First-principles data

r2SCAN predicts that orthorhombic Ga3AuTi2 (space group #44) has a shear elastic modulus of 65.0 GPa, a Young's modulus E of 168 GPa, a Poisson's coefficient ν of 0.29, a density ρ of 8.75 g/cc, an inverse volume compressibility of 130 GPa and a universal anisotropy index (5G_V/G_R + K_V/K_R − 6) of 0.14.